Calculated properties

## CoIrAl2 [Fm-3m]
r2SCAN meta-GGA results
mean atoms-in-molecules (AIM) charge on Co: -0.81 e
mean atoms-in-molecules (AIM) charge on Ir: -3.54 e
mean atoms-in-molecules (AIM) charge on Al: 2.18 e

## Mn8CaS16 [P-3m1]
r2SCAN+rVV10 results
Ca 3d PDOS at EF (states/eV/Ca atom): 0.096
Mn 3d PDOS at EF (states/eV/Mn atom): 0.31
S 3p PDOS at EF (states/eV/S atom): 0.22

## CuCaP [I4_1md]
r2SCAN meta-GGA results
reflectivity for light of wavelength 450 nm: 40 %
reflectivity for light of wavelength 550 nm: 46 %
reflectivity for light of wavelength 633 nm: 46 %
reflectivity for light of wavelength 650 nm: 46 %

## Ir6YGe3Si [P-6m2]
r2SCAN meta-GGA results
C11: 389 GPa
C12: 172 GPa
C13: 173 GPa
C33: 358 GPa
C44: 105 GPa

## MgGeP2 [I-42d]
GW (G0W0@r2SCAN) results
calculated minimum direct band gap: 2.31 eV
renormalisation factor Z at the valence-band maximum: 0.76
quasiparticle residue at the bottom of the conduction band: 0.79
calculated Eg^SOC: 2.31 eV
calculated minimum direct band gap with spin-orbit coupling: 2.31 eV
lab value: MgGeP2 (sphalerite, F-43m): band gap 2.0 eV

## C11H18N2Sn [P-1]
r2SCAN+rVV10 results
C44: 6.4 GPa
C55: 4.8 GPa
C66: 9.3 GPa
C14: 0.2 GPa
C15: 0.4 GPa
C16: -2.9 GPa

## La2FeGe3 [Fmmm]
r2SCAN meta-GGA results
electronic DOS at the Fermi energy: 0.24 per eV per atom

## Cu3Er2RbS5 [Cmcm]
r2SCAN meta-GGA results
ratio of bulk modulus to shear modulus: 1.67
longitudinal sound velocity: 4.39 km s⁻¹
S-wave velocity VS: 2.53 km s⁻¹
mean sound velocity vm: 2.81 km s⁻¹
Debye temperature: 308 K
minimum lattice thermal conductivity κ_min: 0.71 W/m-K

## Ca2MnRh3 [R-3m]
r2SCAN meta-GGA results
average volume per atom: 17.9 Å³ per atom

## Sn2Pd2NbY [Pmn2_1]
r2SCAN meta-GGA results
energy separation between the two highest valence bands: 0.00 eV

## AlLi4SbO6 [C2]
r2SCAN meta-GGA results
electric field gradient Vzz at Al: 0.28 ×10²¹ V/m²
EFG asymmetry parameter η at the Al site: 0.40
modulus of the aluminum nuclear quadrupole coupling e²Qq/h: 0.989 MHz
highest nuclear quadrupole resonance frequency of aluminum: 0.288 MHz
electric field gradient Vzz at Sb: 2.91 ×10²¹ V/m²
EFG asymmetry parameter η at the Sb site: 0.72

## Zn2Ag5Ca2 [P4/mmm]
r2SCAN meta-GGA results
remark: metallic, and in good metals electrons carry most of the heat
ratio of bulk modulus to shear modulus: 3.93
longitudinal sound velocity: 3.54 km s⁻¹
S-wave velocity VS: 1.54 km s⁻¹
mean sound velocity vm: 1.74 km s⁻¹
Debye temperature: 191 K
minimum lattice thermal conductivity κ_min: 0.50 W/m-K

## W2Cr3Mn3O16 [P1]
r2SCAN+U results
C11: 241 GPa
C12: 71.9 GPa
C13: 75.1 GPa
C22: 239 GPa
C23: 77.9 GPa
C33: 211 GPa

## Li2FrAs [Pmmn]
r2SCAN+rVV10 results
enthalpy of formation: -0.69 eV per atom

## Bi2Sn3In8 [C2/m]
r2SCAN meta-GGA results
shortest In–Sn bond length: 3.07 Å
distance between nearest indium atoms: 3.08 Å
shortest In–Bi bond length: 3.10 Å

## SnHoGe [Cmcm]
r2SCAN meta-GGA results
C11: 140 GPa
C12: 50.0 GPa
C13: 63.7 GPa
C22: 87.1 GPa
C23: 42.9 GPa
C33: 144 GPa